We ran r2SCAN-D4//ωB97X-D3(BJ) on the gas-phase dissociative electron attachment e⁻ + Sn(SiMe3)Cl3 → Sn(SiMe3)Cl2 + Cl⁻ (remark: not checked against measurements) and found that its thermodynamic energy threshold E_thr at 0 K is 0.09 eV. We ran B2GP-PLYP-D3(BJ)//ωB97X-D3(BJ) on the gas-phase ion-pair formation e⁻ + Rh(thd)(CO)2 → Rh(CO)2⁻ + thd⁺ (rearranged) + e⁻ (thd: 2,2,6,6-tetramethyl-3,5-heptanedionato) (remark: not checked against measurements) and found that its thermodynamic energy threshold E_thr at 0 K is 7.87 eV.